Simulation summary

HSE06 predicts that the Hf_Al-Zr_Al complex in wurtzite aluminium nitride (#186) (charge -1, spin 1/2, about Cs symmetry, nucleus: Hf with 5 N at 2.08 to 2.86 Å, part of the defect, 2.78 Å from the atom with the most spin) has a net spin on the atom (in its Voronoi cell) of 0.196 electrons, a net s spin on the atom (in its PAW sphere) of 0.001 electrons, a net p spin on the atom (in its PAW sphere) of 0.011 electrons and a net d spin on the atom (in its PAW sphere) of 0.083 electrons.
HSE06 predicts that Fe on Ti's site in anatase TiO2 (I41/amd) (net spin 3 μB at charge +1 and 4 μB at charge 0) (remark: the same atoms are lower as another defect; from an extrapolated curve; such barriers missed their lab check, and real ones can be far lower) has a classical capture barrier from the configuration-coordinate curves (electron capture at charge +1) of 0.56 eV.
LDA on r2SCAN+rVV10 geometries gives a zero-bias MIM junction of FE Hf0.5Zr0.5O2(001) (Pca2_1) with W(110) on both sides (8 cation planes thick, ordered, bcc W electrode strained to the film, abrupt single-domain, cubic fluorite reference for P, outermost cation plane at the top interface fully replaced by V, 1/2 O excess per outermost cation there, P oriented away from the top interface) (remark: the same calculation in HSE06 missed its lab check; sensitive to spin) an electron barrier (interface that the polarization points away from) of 1.73 eV, an electron barrier (interface that the polarization points toward) of 1.67 eV, a hole barrier (interface that the polarization points away from) of 2.29 eV and a hole barrier (interface that the polarization points toward) of 2.36 eV.
ωB97X-D3(BJ) predicts that the protolysis reaction PtF6(g) + (CH3)2NNH2(g) → Pt(CH3N(CH3)NH)F5(g) + HF(g) has a transition-state entropy at 298 K and 1 bar (relative to the separated reactants, singlet path, step 2 of 2) of -136.2 J/(mol K) and a zero-point contribution to the transition-state enthalpy (relative to the separated reactants, singlet path, step 2 of 2) of -3.3 kJ/mol.